{"compound": "Ca2CuAgTe2F2", "space_group": "P-4m2", "method": "PET-MAD-S 1.6+D3(BJ) (machine-learned potential)", "energy relative to the composition-weighted average of CaCuTeF and CaAgTeF in their P4/nmm forms [meV/atom]": 25.48}